Computed values

[HSE06+D3(BJ)//r2SCAN+rVV10] cluster of 6 Mo atoms on the bare GaN(10-10) surface, lowest form found, unreacted with the surface (remark: the same calculation in r2SCAN+rVV10 missed its lab check; a larger cell may hold a lower, longer shape; the program warned about an electronic state; the flat form isn't level): energy per atom to break the cluster up completely into isolated adatoms on the surface = 1.47 eV, average energy per atom needed to remove all atoms of the cluster from the surface to vacuum as free atoms = 4.05 eV
[PBEsol] Ag_5/c-TaN(100) (clean surface, distorted cubic substrate), lowest form found, unreacted with the surface (remark: the same calculation in r2SCAN+rVV10 missed its lab check; a larger cell may hold a lower, longer shape; a soft, vacancy-free slab, unlike the real crystal): energy per atom to break the cluster up completely into isolated adatoms on the surface = 0.46 eV, adatom detachment energy (one atom, final state an isolated adatom) = 0.60 eV, E_f/atom, referenced to the bulk metal = 0.69 eV, average energy per atom needed to remove all atoms of the cluster from the surface to vacuum as free atoms = 2.40 eV, dissociation energy into adsorbed 3-atom and 2-atom clusters = 0.98 eV